crystal  method  remark  thermochemical threshold Eth(0 K) [eV]
dissociative electron attachment to gas-phase CoHCl2 yielding H⁻ and CoCl2  B2GP-PLYP-D3(BJ)//ωB97X-D3(BJ)  not checked against measurements; spin-contaminated  0.32
formation of the WH2F3⁺/F⁻ ion pair in electron collisions with free WH2F4 molecules  PBE0-D3(BJ)//ωB97X-D3(BJ)  not checked against measurements  10.13